We ran SCAN on rhombohedral Y2Ir3Rh [R-3m] and found that its N(E) within ~0.4 eV of E_F is 0.737 states/eV per atom. When a Mo-on-Zr substitution (Mo(Zr)) (site 1 of 3) in monoclinic Zr5NbC5 [C2/m] (sublattice concentration 1/15) is calculated with HSE, the N(E) within ~0.4 eV of E_F is 0.271 states/eV per atom. When Lu substituting for Sc in Sc2HfRh9 [P4/mmm] (1 in 8) is calculated with GGA-PBEsol, the N(E) within ~0.4 eV of E_F is 0.941 states/eV per atom. We ran HSE12s on a Cl-on-N substitution (Cl(N)) in tetragonal LaNiN [P42/mmc] (sublattice concentration 1/8) and found that its N(E) within ~0.4 eV of E_F is 0.262 states/eV per atom. We ran GGA-PBEsol on a Li-on-Ga substitution (Li(Ga)) (site 2 of 3) in orthorhombic Sr2Au3Ga4Sb [C222] (sublattice concentration 1/12) and found that its N(E) within ~0.4 eV of E_F is 0.410 states/eV per atom. We ran LDA on Sc8As4S3 [C2/m] and found that its N(E) within ~0.4 eV of E_F is 0.435 states/eV per atom. We ran HSE on a neutral vacancy on the Si sublattice (V(Si)) in orthorhombic TiSi [Cmmm] (32-atom supercell) and found that its N(E) within ~0.4 eV of E_F is 0.457 states/eV per atom. We ran r2SCAN+SOC on a Zr-on-vanadium substitution (Zr(V)) (next to 4 Al, 1 Mn and 9 V) in tetragonal V4MnAl [P4/mmm] (sublattice concentration 1/16) and found that its N(E) within ~0.4 eV of E_F is 0.990 states/eV per atom.